Simulation summary

gas-phase reaction TaF3Cl2 → TaF3Cl + Cl
functional: a collision-limit estimate on CCSD(T)//PBE0-D3(BJ)
remark: not checked against measurements
log10 k_∞ (s⁻¹), upper bound, 200 °C: -26.7
log10 k_∞ (s⁻¹), upper bound, 300 °C: -19.0
log10 k_∞ (s⁻¹), upper bound, 400 °C: -13.6